First-principles data

| compound | space group | system | theory | remark | result |
|---|---|---|---|---|---|
| InMg2Zr | P4/mmm, tetragonal | - | PET-OMat-S (machine-learned potential) | - | shear modulus (Hill average) 44.26 GPa; Young's modulus (Hill average) 107.1 GPa; elastic constant C11 104.5 GPa; elastic constant C12 59.61 GPa; elastic constant C13 32.18 GPa; elastic constant C33 101.1 GPa |
| Ba3CdO4 | Cmmm, orthorhombic | - | LDA | - | mean electronic relative permittivity 4.767; long-wavelength refractive index (mean over directions) 2.183 |
| PdAgO2 | Pmna | - | r2SCAN | - | volume 13.5 Å³/atom |
| AlAs4Ga2In | I-4, tetragonal | - | LDA | - | volume 23.5 Å³/atom |
| BiCuO4 | Cmmm, orthorhombic | -0.5% biaxial strain in the (001) plane | HSE06 | - | lowest optical phonon at the zone centre (negative if imaginary) -398.9 cm⁻¹ |
| Ca2Se3Sr | P-3m1, trigonal | - | PET-OMAD-S (machine-learned potential) | - | shear modulus (Hill average) 30.63 GPa; Young's modulus (Hill average) 75.75 GPa; elastic constant C11 86.27 GPa; elastic constant C12 25.21 GPa; elastic constant C13 32.16 GPa; elastic constant C33 79.66 GPa |
| CuLi4Si | P4/mmm, tetragonal | - | HSE06 | - | calculated band gap 0.00 eV |
| As4GeHg2Si | I-4, tetragonal | -2% uniaxial strain along [001] | PET-OMat-S (machine-learned potential) | without LO-TO splitting | top optical phonon 350 cm-1 |